Simulation summary

When a Zn atom (bonded to 5 O; 2.80 Å from the defect) at interstitial H (charge +1; as a hydroxyl; nearest metals Ga at 2.5 Å, Ga at 2.6 Å, Ga at 2.7 Å, In at 2.8 Å and Zn at 2.8 Å) in a-InGaZnO4 obtained at a quenching rate of 270 K ps⁻¹ is calculated with HSE06 on r2SCAN geometries (remark: such values missed their lab check; a learned potential made the glass), the quadrupole coupling C_Q of ⁶⁷Zn is 18.0 MHz.